DFT results

Crystal & Symmetry & System & Method & Remark & Result \\
\hline
rutile stannic oxide & - & Mg replacing Sn (Mg_{Sn}), net charge -1, 1 unpaired e⁻, 1E20 defects/cc, free-carrier scattering omitted & PBEsol (partly with r2SCAN force constants) + T-matrix and Boltzmann transport & the same calculation in r2SCAN missed its lab check on dopants that give free carriers; the defect's scattering is probably a little low; leaves out scattering by the defect's spin or reorientation; the change in the bonds probably reaches beyond the atoms calculated; sensitive to a small gap between the defect's levels & mode-averaged phonon-defect scattering rate at ν = 1.5 THz 2.9 ns⁻¹; mode-averaged phonon-defect scattering rate at ν = 2 THz 8.8 ns⁻¹; mode-averaged phonon-defect scattering rate at ν = 3 THz 74 ns⁻¹; mode-averaged phonon-defect scattering rate at ν = 4 THz 87 ns⁻¹; mode-averaged phonon-defect scattering rate at ν = 6 THz 110 ns⁻¹; mode-averaged phonon-defect scattering rate at ν = 8 THz 110 ns⁻¹ \\
3C-silicon carbide & - & S replacing C (S_{C}), net charge +1, 1 unpaired e⁻, 1E20 defects/cc, free-carrier scattering omitted & PBEsol (partly with r2SCAN force constants) + T-matrix and Boltzmann transport & the same calculation in r2SCAN missed its lab check on dopants that give free carriers; the defect's scattering is probably a little low; leaves out scattering by the defect's spin or reorientation & mode-averaged phonon-defect scattering rate at ν = 2 THz 0.094 ns⁻¹; mode-averaged phonon-defect scattering rate at ν = 3 THz 0.57 ns⁻¹; mode-averaged phonon-defect scattering rate at ν = 4 THz 2.5 ns⁻¹; mode-averaged phonon-defect scattering rate at ν = 6 THz 70 ns⁻¹; mode-averaged phonon-defect scattering rate at ν = 8 THz 130 ns⁻¹; mode-averaged phonon-defect scattering rate at ν = 12 THz 69 ns⁻¹ \\
zinc-blende gallium(III) phosphide & - & Al interstitial (Alᵢ), +1 charge state, 1 × 10²⁰ defects per cm³, excluding phonon scattering by free carriers & PBEsol (partly with r2SCAN force constants) + T-matrix and Boltzmann transport & the same calculation in r2SCAN missed its lab check on dopants that give free carriers; the defect's scattering is probably a little low & mode-averaged phonon-defect scattering rate at ν = 0.5 THz 0.024 ns⁻¹; mode-averaged phonon-defect scattering rate at ν = 1 THz 0.54 ns⁻¹; mode-averaged phonon-defect scattering rate at ν = 1.5 THz 7.3 ns⁻¹; mode-averaged phonon-defect scattering rate at ν = 2 THz 130 ns⁻¹; mode-averaged phonon-defect scattering rate at ν = 3 THz 83 ns⁻¹ \\
rock-salt magnesia & - & B replacing O (B_{O}), 1×10^20 uncharged defects per cm³, each with 3 unpaired electrons & HSE06 (partly with r2SCAN force constants) + T-matrix and Boltzmann transport & the same calculation in r2SCAN missed its lab check; leaves out scattering by the defect's spin or reorientation & mode-averaged phonon-defect scattering rate at ν = 2 THz 0.078 ns⁻¹; mode-averaged phonon-defect scattering rate at ν = 3 THz 0.49 ns⁻¹; mode-averaged phonon-defect scattering rate at ν = 4 THz 2.0 ns⁻¹; mode-averaged phonon-defect scattering rate at ν = 6 THz 18 ns⁻¹; mode-averaged phonon-defect scattering rate at ν = 8 THz 140 ns⁻¹; mode-averaged phonon-defect scattering rate at ν = 12 THz 140 ns⁻¹ \\
wurtzite indium(III) nitride & - & vanadium replacing In, +2 charge state, 1 × 10²⁰ defects per cm³, excluding phonon scattering by free carriers & PBEsol (partly with r2SCAN force constants) + T-matrix and Boltzmann transport & the same calculation in r2SCAN missed its lab check on dopants that give free carriers; the defect's scattering is probably a little low; the change in the bonds probably reaches beyond the atoms calculated; from a small supercell, whose images affect the defect strongly; the host's gap nearly or wholly closes in this functional & mode-averaged phonon-defect scattering rate at ν = 0.5 THz 0.017 ns⁻¹; mode-averaged phonon-defect scattering rate at ν = 1 THz 0.30 ns⁻¹; mode-averaged phonon-defect scattering rate at ν = 1.5 THz 1.9 ns⁻¹; mode-averaged phonon-defect scattering rate at ν = 2 THz 7.8 ns⁻¹; mode-averaged phonon-defect scattering rate at ν = 3 THz 48 ns⁻¹; mode-averaged phonon-defect scattering rate at ν = 4 THz 77 ns⁻¹ \\
wurtzite gallium(III) nitride & - & La replacing Ga (La_{Ga}), net charge +1, 1 unpaired e⁻, 1E20 defects/cc, free-carrier scattering omitted & r2SCAN + T-matrix and Boltzmann transport & this method missed its lab check on dopants that give free carriers; the defect's scattering is probably a little low; leaves out scattering by the defect's spin or reorientation; rough, as its electronic state depends on the k-points; sensitive to a small gap between the defect's levels & mode-averaged phonon-defect scattering rate at ν = 1 THz 1.7 ns⁻¹; mode-averaged phonon-defect scattering rate at ν = 1.5 THz 150 ns⁻¹; mode-averaged phonon-defect scattering rate at ν = 2 THz 75 ns⁻¹; mode-averaged phonon-defect scattering rate at ν = 3 THz 100 ns⁻¹; mode-averaged phonon-defect scattering rate at ν = 4 THz 56 ns⁻¹; mode-averaged phonon-defect scattering rate at ν = 6 THz 63 ns⁻¹ \\
ZnInGaO4 & R3m & P on Ga's site, ordered model, charge +2, no free-carrier scattering, 1e20 defects/cm³ & PBEsol (partly with r2SCAN force constants) + T-matrix and Boltzmann transport & the same calculation in r2SCAN missed its lab check on dopants that give free carriers; the defect's scattering is probably a little low; the real, disordered material conducts heat much less well & mode-averaged phonon-defect scattering rate at ν = 0.5 THz 0.018 ns⁻¹ \\
β-gallia & C2/m & Rh replacing Ga (Rh_{Ga}), oct. Ga site, uncharged, defect conc. 1E20/cm³ & r2SCAN + T-matrix and Boltzmann transport & this method missed its lab check; the longest shear waves are probably too slow & mode-averaged phonon-defect scattering rate at ν = 1 THz 0.10 ns⁻¹ \\
cubic indium sesquioxide & - & B replacing O (B_{O}), charge state +5, off-site B (interstitial–vacancy-like), free-carrier scattering neglected, defect concentration 1×10²⁰ cm⁻³ & r2SCAN + T-matrix and Boltzmann transport & this method missed its lab check on dopants that give free carriers; the defect's scattering is probably a little low & mode-averaged phonon-defect scattering rate at ν = 0.5 THz 0.36 ns⁻¹; mode-averaged phonon-defect scattering rate at ν = 1 THz 6.0 ns⁻¹; mode-averaged phonon-defect scattering rate at ν = 1.5 THz 34 ns⁻¹; mode-averaged phonon-defect scattering rate at ν = 2 THz 130 ns⁻¹; mode-averaged phonon-defect scattering rate at ν = 3 THz 200 ns⁻¹; mode-averaged phonon-defect scattering rate at ν = 4 THz 180 ns⁻¹ \\
germanium-I & - & Co at a substitutional site (Co_{Ge}), charge-neutral paramagnetic centers with 1 unpaired electron, N_def = 1×10^20 cm^-3 & HSE06 (partly with r2SCAN force constants) + T-matrix and Boltzmann transport & the same calculation in r2SCAN missed its lab check; leaves out scattering by the defect's spin or reorientation; from a small supercell, whose images affect the defect strongly & mode-averaged phonon-defect scattering rate at ν = 0.5 THz 0.18 ns⁻¹; mode-averaged phonon-defect scattering rate at ν = 1 THz 4.1 ns⁻¹; mode-averaged phonon-defect scattering rate at ν = 1.5 THz 65 ns⁻¹; mode-averaged phonon-defect scattering rate at ν = 2 THz 66 ns⁻¹; mode-averaged phonon-defect scattering rate at ν = 3 THz 58 ns⁻¹; mode-averaged phonon-defect scattering rate at ν = 4 THz 31 ns⁻¹ \\
zinc-blende InP & F-43m & C on In's site, charge -1, C relaxed off the site, no free-carrier scattering, 1e20 defects/cm³ & PBEsol (partly with r2SCAN force constants) + T-matrix and Boltzmann transport & the same calculation in r2SCAN missed its lab check on dopants that give free carriers; the defect's scattering is probably a little low; rough, as its electronic state depends on the k-points; the force constants are rough & mode-averaged phonon-defect scattering rate at ν = 0.5 THz 0.19 ns⁻¹; mode-averaged phonon-defect scattering rate at ν = 1 THz 5.5 ns⁻¹; mode-averaged phonon-defect scattering rate at ν = 1.5 THz 76 ns⁻¹; mode-averaged phonon-defect scattering rate at ν = 2 THz 86 ns⁻¹; mode-averaged phonon-defect scattering rate at ν = 3 THz 310 ns⁻¹ \\
alpha-aluminium oxide & - & Ta replacing Al (Ta_{Al}), 1×10^20 uncharged defects per cm³, each with 2 unpaired electrons & HSE06 (partly with r2SCAN force constants) + T-matrix and Boltzmann transport & the same calculation in r2SCAN missed its lab check; leaves out scattering by the defect's spin or reorientation; the force constants are rough & mode-averaged phonon-defect scattering rate at ν = 2 THz 5.5 ns⁻¹; mode-averaged phonon-defect scattering rate at ν = 3 THz 84 ns⁻¹; mode-averaged phonon-defect scattering rate at ν = 4 THz 520 ns⁻¹; mode-averaged phonon-defect scattering rate at ν = 6 THz 160 ns⁻¹; mode-averaged phonon-defect scattering rate at ν = 8 THz 140 ns⁻¹; mode-averaged phonon-defect scattering rate at ν = 12 THz 150 ns⁻¹ \\
zinc-blende AlP & F-43m & Ru on Al's site, charge +1, no free-carrier scattering, 1e20 defects/cm³ & HSE06 (partly with r2SCAN force constants) + T-matrix and Boltzmann transport & the same calculation in r2SCAN missed its lab check on dopants that give free carriers; the defect's scattering is probably a little low & mode-averaged phonon-defect scattering rate at ν = 1 THz 0.28 ns⁻¹; mode-averaged phonon-defect scattering rate at ν = 1.5 THz 1.7 ns⁻¹; mode-averaged phonon-defect scattering rate at ν = 2 THz 8.5 ns⁻¹; mode-averaged phonon-defect scattering rate at ν = 3 THz 150 ns⁻¹; mode-averaged phonon-defect scattering rate at ν = 4 THz 84 ns⁻¹; mode-averaged phonon-defect scattering rate at ν = 6 THz 61 ns⁻¹ \\
zinc-blende InAs & F-43m & interstitial B, charge +1, no free-carrier scattering, 1e20 defects/cm³ & r2SCAN + T-matrix and Boltzmann transport & this method missed its lab check on dopants that give free carriers; the defect's scattering is probably a little low; the host's gap nearly or wholly closes in this functional & mode-averaged phonon-defect scattering rate at ν = 0.5 THz 0.31 ns⁻¹; mode-averaged phonon-defect scattering rate at ν = 1 THz 56 ns⁻¹; mode-averaged phonon-defect scattering rate at ν = 1.5 THz 48 ns⁻¹; mode-averaged phonon-defect scattering rate at ν = 2 THz 44 ns⁻¹ \\
zincite (zinc(II) oxide) & - & C replacing O (C_{O}), q = +3, S = 1/2, C displaced into an interstitial-vacancy-like configuration, defect density 1e20 cm⁻³, without electron-phonon scattering & HSE06 (partly with r2SCAN force constants) + T-matrix and Boltzmann transport & the same calculation in r2SCAN missed its lab check on dopants that give free carriers; the defect's scattering is probably a little low; leaves out scattering by the defect's spin or reorientation; the longest shear waves are probably too slow; rough, as an atom is too loosely held to be harmonic & mode-averaged phonon-defect scattering rate at ν = 0.5 THz 96 ns⁻¹; mode-averaged phonon-defect scattering rate at ν = 1 THz 40 ns⁻¹ \\
diamond cubic Si & Fd-3m & interstitial Cu, neutral, 1 unpaired electron, 1e20 defects/cm³ & HSE06 (partly with r2SCAN force constants) + T-matrix and Boltzmann transport & the same calculation in r2SCAN missed its lab check; leaves out scattering by the defect's spin or reorientation & mode-averaged phonon-defect scattering rate at ν = 1 THz 0.30 ns⁻¹; mode-averaged phonon-defect scattering rate at ν = 1.5 THz 4.7 ns⁻¹; mode-averaged phonon-defect scattering rate at ν = 2 THz 450 ns⁻¹; mode-averaged phonon-defect scattering rate at ν = 3 THz 28 ns⁻¹; mode-averaged phonon-defect scattering rate at ν = 4 THz 57 ns⁻¹; mode-averaged phonon-defect scattering rate at ν = 6 THz 72 ns⁻¹ \\